Within DFT-PBE, HfTaV4N6 (P3m1) (-2.4% biaxial strain in the (10-10) plane) is found to have a density of states within about 0.4 eV of the Fermi energy of 0.638 states/eV per atom.

Within DFT (r2SCAN), Sb$_3$Al$_3$P$_5$As (Pmm2, No. 25) (keeping the Ga$_3$Al$_3$P$_5$As lattice) is found to have a density of states within about 0.4 eV of the Fermi energy of 0.294 states/eV per atom.

Nb$_2$Ta$_2$TiHfC$_6$ (P3m1, No. 156) was studied in DFT-PBEsol, where its density of states within about 0.4 eV of the Fermi energy equals 0.305 states/eV per atom.

CoTi$_5$Sb$_2$ (I4/mcm, No. 140) was studied in DFT-PBE, where its density of states within about 0.4 eV of the Fermi energy equals 1.277 states/eV per atom.

Si$_2$CGe (Cm, No. 8) was studied in PW91, where its density of states within about 0.4 eV of the Fermi energy equals 0.178 states/eV per atom.

Within DFT (LDA), InBNAs (P3m1, No. 156) (remark: doubtful: the cell's symmetry or starting geometry may have kept it from a lower structure) is found to have a density of states within about 0.4 eV of the Fermi energy of 0.252 states/eV per atom.

Sn$_3$TiTe$_8$ (P$\bar{3}$m1, No. 164) was studied in DFT (LDA), where its density of states within about 0.4 eV of the Fermi energy equals 0.631 states/eV per atom.

CuAl2-type CrSb2 (I4/mcm) (spins ferromagnetic) was studied in AM05, where its density of states within about 0.4 eV of the Fermi energy equals 0.693 states/eV per atom, its spin polarisation near the Fermi level equals 19.82 % and its max. atomic spin moment m$_s$ equals 1.971 μB. In the lab, CrSb2 (marcasite/loellingite type, Pnnm) shows an ordered moment of 1.94 μB (for Cr, 4 K, neutron diffraction).

Within DFT (LDA), TiZrGe$_2$Si$_2$ (P2, No. 3) (+1% (001) biaxial strain, out-of-plane dimension fixed) is found to have a density of states within about 0.4 eV of the Fermi energy of 0.384 states/eV per atom.

Within DFT (r2SCAN), NbHf$_2$TiO$_8$ (Cmm2, No. 35) is found to have a density of states within about 0.4 eV of the Fermi energy of 0.255 states/eV per atom, a spin polarisation near the Fermi level of 74.59 % and a max. atomic spin moment m$_s$ of 0.590 μB.

AlV$_4$Te$_8$ (F$\bar{4}$3m, No. 216) was studied in DFT-PBE (remark: doubtful), where its density of states within about 0.4 eV of the Fermi energy equals 0.450 states/eV per atom and its spin polarisation near the Fermi level equals 55.96 %.

CrTi$_2$Cs$_3$F$_{12}$ (Amm2, No. 38) was studied in DFT-PBEsol, where its density of states within about 0.4 eV of the Fermi energy equals 0.308 states/eV per atom, its spin polarisation near the Fermi level equals 96.25 % and its max. atomic spin moment m$_s$ equals 2.552 μB.